DFT results

PET-MAD-S 1.6+D3(BJ) (machine-learned potential) gives Ti2PdPtGeSi in Pmm2, orthorhombic (1 + 1 superlattice) a shear modulus (VRH average) of 64.08 GPa, an aggregate Young's modulus Y (VRH) of 169.0 GPa, a largest normal-mode wavenumber at the simulation cell's Brillouin-zone center of 334.4 1/cm, a Poisson's ratio ν_H in the Hill approximation of 0.319, a longitudinal sound speed in the polycrystalline material of 5.414 km/s and a speed of sound (shear waves, polycrystal) of 2.793 km/s.
PET-OMat-S (machine-learned potential) predicts that MnCo3 in Pmm2 has a shear modulus (VRH average) of 103.2 GPa, an aggregate Young's modulus Y (VRH) of 249.9 GPa and a largest normal-mode wavenumber at the simulation cell's Brillouin-zone center of 250.8 1/cm.
PET-OMat-S (machine-learned potential) gives Rb2SnCdI6 in P4/m, tetragonal a shear modulus (VRH average) of 6.38 GPa, an aggregate Young's modulus Y (VRH) of 17.01 GPa, an elastic stiffness c11 of 22.87 GPa, an elastic stiffness c12 of 15.04 GPa, an elastic stiffness c13 of 11.08 GPa and an elastic stiffness c33 of 34.21 GPa.
MACE-MPA-0 (machine-learned potential) predicts that Mg2CdP2 in P-4m2, tetragonal has a shear modulus (VRH average) of 28.82 GPa, an aggregate Young's modulus Y (VRH) of 74.89 GPa, an elastic stiffness c11 of 112.5 GPa, an elastic stiffness c12 of 30.60 GPa, an elastic stiffness c13 of 38.26 GPa and an elastic stiffness c33 of 121.6 GPa.
rev-vdW-DF2 gives TaWSe2S2 in P-6m2, hexagonal (2 + 2 superlattice) a shear modulus (VRH average) of 32.83 GPa, an aggregate Young's modulus Y (VRH) of 81.74 GPa, an elastic stiffness c11 of 193.9 GPa, an elastic stiffness c12 of 49.76 GPa, an elastic stiffness c13 of 11.00 GPa and an elastic stiffness c33 of 53.78 GPa.
PET-OMat-S (machine-learned potential) predicts that Cd2ZnHgS2Se2 in Pm, monoclinic (1 + 1 superlattice) has a shear modulus (VRH average) of 18.03 GPa, an aggregate Young's modulus Y (VRH) of 48.14 GPa, a Poisson's ratio ν_H in the Hill approximation of 0.335, a longitudinal sound speed in the polycrystalline material of 3.616 km/s, a speed of sound (shear waves, polycrystal) of 1.800 km/s and an elastic-constant Debye temperature T_D of 201.4 K.
In experiments on WS2 (P63/mmc), the Young's modulus is 302.4 GPa (monolayer). optB88-vdW gives WS2 in P6_3/mmc, hexagonal a shear modulus (VRH average) of 39.78 GPa, an aggregate Young's modulus Y (VRH) of 97.59 GPa, an elastic stiffness c11 of 238.2 GPa, an elastic stiffness c12 of 56.12 GPa, an elastic stiffness c13 of 11.36 GPa and an elastic stiffness c33 of 52.27 GPa.
DFT (PBE) gives TiSnO4 in P-421m (2 + 2 superlattice) a shear modulus (VRH average) of 94.33 GPa, an aggregate Young's modulus Y (VRH) of 242.8 GPa, a Poisson's ratio ν_H in the Hill approximation of 0.287, a longitudinal sound speed in the polycrystalline material of 7.578 km/s, a speed of sound (shear waves, polycrystal) of 4.142 km/s and an elastic-constant Debye temperature T_D of 607.4 K.
SevenNet-l3i5 (machine-learned potential) gives NaAgAu2O2 in Cmme, orthorhombic (1 + 1 superlattice) a shear modulus (VRH average) of 3.17 GPa, an aggregate Young's modulus Y (VRH) of 9.33 GPa, a Poisson's ratio ν_H in the Hill approximation of 0.469, a longitudinal sound speed in the polycrystalline material of 2.608 km/s, a speed of sound (shear waves, polycrystal) of 0.626 km/s and an elastic-constant Debye temperature T_D of 79.73 K.
PET-OMAD-S (machine-learned potential) gives Sc4AlInN6 in Pmmm (1 + 1 superlattice) a shear modulus (VRH average) of 132.5 GPa, an aggregate Young's modulus Y (VRH) of 326.1 GPa, a Poisson's ratio ν_H in the Hill approximation of 0.231, a longitudinal sound speed in the polycrystalline material of 8.598 km/s, a speed of sound (shear waves, polycrystal) of 5.087 km/s and an elastic-constant Debye temperature T_D of 755.2 K.
PET-OMat-S (machine-learned potential) gives CsRbSnCl6 in F-43m (1 + 1 superlattice) a shear modulus (VRH average) of 4.65 GPa, an aggregate Young's modulus Y (VRH) of 11.88 GPa, a largest normal-mode wavenumber at the simulation cell's Brillouin-zone center of 282.1 1/cm, a Poisson's ratio ν_H in the Hill approximation of 0.277, a longitudinal sound speed in the polycrystalline material of 2.221 km/s and a speed of sound (shear waves, polycrystal) of 1.234 km/s.
SevenNet-0 (machine-learned potential) gives HfTiTa2N4 in P2/m, monoclinic a shear modulus (VRH average) of 85.45 GPa, an aggregate Young's modulus Y (VRH) of 234.3 GPa, a largest normal-mode wavenumber at the simulation cell's Brillouin-zone center of 525.2 1/cm, a Poisson's ratio ν_H in the Hill approximation of 0.371, a longitudinal sound speed in the polycrystalline material of 5.779 km/s and a speed of sound (shear waves, polycrystal) of 2.616 km/s.
PET-MAD-S 1.6 (machine-learned potential) predicts that GeNbCSn in P3m1, trigonal (remark: doubtful: it relaxed to a cell whose proportions differ from the given one's by over 8%) has a shear modulus (VRH average) of 22.95 GPa, an aggregate Young's modulus Y (VRH) of 63.32 GPa, an elastic stiffness c11 of 99.06 GPa, an elastic stiffness c12 of 58.44 GPa, an elastic stiffness c13 of 102.2 GPa and an elastic stiffness c33 of 208.1 GPa.
MACE-MPA-0 (machine-learned potential) gives HfFeNi in Imma (1 + 1 superlattice) a shear modulus (VRH average) of 69.70 GPa, an aggregate Young's modulus Y (VRH) of 183.2 GPa, a largest normal-mode wavenumber at the simulation cell's Brillouin-zone center of 322.9 1/cm, a Poisson's ratio ν_H in the Hill approximation of 0.314, a longitudinal sound speed in the polycrystalline material of 4.724 km/s and a speed of sound (shear waves, polycrystal) of 2.460 km/s.
MACE-MPA-0 (machine-learned potential) predicts that PdFe2 in I4/mmm, tetragonal has a shear modulus (VRH average) of 50.55 GPa, an aggregate Young's modulus Y (VRH) of 135.7 GPa, a largest normal-mode wavenumber at the simulation cell's Brillouin-zone center of 218.6 1/cm, a Poisson's ratio ν_H in the Hill approximation of 0.342, a longitudinal sound speed in the polycrystalline material of 4.845 km/s and a speed of sound (shear waves, polycrystal) of 2.372 km/s.
MACE-MPA-0 (machine-learned potential) gives TaVCo6 in Cmmm, orthorhombic (1 + 1 superlattice) a shear modulus (VRH average) of 96.13 GPa, an aggregate Young's modulus Y (VRH) of 250.1 GPa, a Poisson's ratio ν_H in the Hill approximation of 0.301, a longitudinal sound speed in the polycrystalline material of 5.724 km/s, a speed of sound (shear waves, polycrystal) of 3.056 km/s and an elastic-constant Debye temperature T_D of 446.3 K.